Calculated properties

Calculations on an O atom (neighbours Ga at 1.84 Å (which has 4 O), Zn at 1.89 Å (3 O), In at 2.09 Å (4 O); 2.82 Å from the defect) at an O vacancy (charge +2; the missing O was bonded to 1 In, 1 Ga and 1 Zn; nearest metals In at 2.3 Å, Zn at 2.4 Å, Ga at 2.7 Å, Zn at 2.9 Å and Zn at 3.5 Å) in amorphous InGaZnO4 of low density (4.75 g/cm³) (1 eV broadening, energy scale calibrated to ZnO's measured peak) with r2SCAN with half a core hole (remark: such values missed their lab check; a learned potential made the glass; includes a lasting rearrangement of the glass) yield a peak energy of the O K-edge absorption (5th of 5 peaks) of 543.1 eV.